Task: estimate the r²SCAN result for a C dangling bond (backed by three Si) with added NH2 near the interface of SiO2 on the polar faces of 4H-SiC (0.9 Å deep in 4H-SiC, interface 2, C-face (000-1) 4H-SiC/SiO2) (remark: one site in one model; shallow levels aren't counted; a lower structure may be missing).
Answer: q(EF = E_VBM), 4H-SiC 1 e and most stable charge state when EF lies at the CBM of 4H-SiC 0.00 e